DFT results

non-crystalline SiO2 with 4.1 surface OH groups per square nanometer, reaction O-H* + Zr(NMe2)4 → O-Zr(NMe2)3* + HNMe2 (Zr(NMe2)4 = tetrakis(dimethylamido)zirconium) at a full inhibitor layer of acetic acid (bound by AcOH + OH* → C2H3O2* + H2O; 3.4 per nm²), at a gas pressure of 10 Pa, in a 1.45 nm² simulation cell by transition-state theory on rev-vdW-DF2//r2SCAN+rVV10 (remark: not checked against measurements; from a constrained structure, not a true saddle; one patch of a glass that a learned potential made; the slab has a lower form; with estimated vibrations) -> base-10 logarithm of the per-site net rate in s⁻¹ at 150 °C, assuming no competing reactions -8.9, base-10 logarithm of the per-site net rate in s⁻¹ at 250 °C, assuming no competing reactions -8.3, base-10 logarithm of the per-site net rate in s⁻¹ at 350 °C, assuming no competing reactions -7.7
pristine Ru(0001), reaction [C4H9S]* + HfCp(NMe2)3 → NMe2* + [C4H9S]Hf(C5H5)(NMe2)2 (HfCp(NMe2)3 = (cyclopentadienyl)tris(dimethylamido)hafnium) at a full inhibitor layer of butanethiol (bound by BuSH → C4H9S* + ½ H2; 5.7 per nm²), less one molecule per cell,, at a gas pressure of 10 Pa, in a 1.57 nm² simulation cell by transition-state theory on r2SCAN+rVV10 (remark: not checked against measurements; from a constrained structure, not a true saddle; the final products' energy is unknown; with estimated vibrations) -> base-10 logarithm of the per-site net rate in s⁻¹ at 150 °C, assuming no competing reactions -57.1, base-10 logarithm of the per-site net rate in s⁻¹ at 250 °C, assuming no competing reactions -47.5, base-10 logarithm of the per-site net rate in s⁻¹ at 350 °C, assuming no competing reactions -41.0
β-Si3N4(0001) with 6.0 × 10¹⁴ cm⁻² OH and 6.0 × 10¹⁴ cm⁻² NH, reaction Ru(tmm)(CO)3 → Ru(tmm)(CO)2* + CO (Ru(tmm)(CO)3 = tricarbonyl(trimethylenemethane)ruthenium) at a full inhibitor layer of (dimethylamino)trimethylsilane (bound by SiMe3(NMe2) + H* → SiC3H9* + C2H7N; 2.0 per nm²), at a gas pressure of 10 Pa, in a 1.50 nm² simulation cell by transition-state theory on r2SCAN+rVV10 (remark: not checked against measurements; a higher saddle may lie on the way; an unconfirmed saddle; the slab has a lower form; with estimated vibrations) -> base-10 logarithm of the per-site net rate in s⁻¹ at 150 °C, assuming no competing reactions -30.5, base-10 logarithm of the per-site net rate in s⁻¹ at 250 °C, assuming no competing reactions -24.7, base-10 logarithm of the per-site net rate in s⁻¹ at 350 °C, assuming no competing reactions -20.7
bare W(110), reaction [S]* + MoCp2H2 → H* + [S]MoH(C5H5)2* (MoCp2H2 = bis(cyclopentadienyl)dihydridomolybdenum) at a full inhibitor layer of butanethiol (bound by BuSH → C4H9* + S* + ½ H2; 2.7 per nm²), 1.48 nm² cell, gas at 10 Pa by transition-state theory on r2SCAN+rVV10 (remark: not checked against measurements; a spectator ligand has slipped on or left its metal; with estimated vibrations) -> base-10 logarithm of the per-site net rate in s⁻¹ at 150 °C, assuming no competing reactions -26.4, base-10 logarithm of the per-site net rate in s⁻¹ at 250 °C, assuming no competing reactions -21.5, base-10 logarithm of the per-site net rate in s⁻¹ at 350 °C, assuming no competing reactions -18.2
non-crystalline Al2O3 with 7.2 surface OH groups per square nanometer, reaction [C5H7O2]* + Mo(cht)(CO)3 → [C5H7O2]Mo(cht)(CO)2* + CO (Mo(cht)(CO)3 = tricarbonyl(cycloheptatriene)molybdenum) at a full inhibitor layer of acetylacetone (enol) (bound by Hacac + OH* → C5H7O2* + H2O; 3.6 per nm²), less one molecule per cell,, at a gas pressure of 10 Pa, in a 1.11 nm² simulation cell by transition-state theory on optB88-vdW//r2SCAN+rVV10 (remark: not checked against measurements; a lower path may exist; from a constrained structure, not a true saddle; one patch of a glass that a learned potential made; the slab has a lower form; the top may be a constrained point on the way into the layer; with estimated vibrations) -> base-10 logarithm of the per-site net rate in s⁻¹ at 150 °C, assuming no competing reactions -25.0, base-10 logarithm of the per-site net rate in s⁻¹ at 250 °C, assuming no competing reactions -20.7, base-10 logarithm of the per-site net rate in s⁻¹ at 350 °C, assuming no competing reactions -17.7
non-crystalline HfO2 with 6.7 surface OH groups per square nanometer, reaction OH* + triazole → C2H2N3* + H2O (triazole = 1,2,4-triazole), at a gas pressure of 10 Pa, in a 1.19 nm² simulation cell by transition-state theory on optB88-vdW//r2SCAN+rVV10 (remark: r2SCAN+rVV10 missed its lab check on sticking probabilities; a lower path may exist; one patch of a glass that a learned potential made) -> base-10 logarithm of the per-site net rate in s⁻¹ at 150 °C, assuming no competing reactions 1.8, base-10 logarithm of the per-site net rate in s⁻¹ at 250 °C, assuming no competing reactions 4.2, base-10 logarithm of the per-site net rate in s⁻¹ at 350 °C, assuming no competing reactions 4.2, base-10 logarithm of the per-site net rate in s⁻¹ at 450 °C, assuming no competing reactions 4.1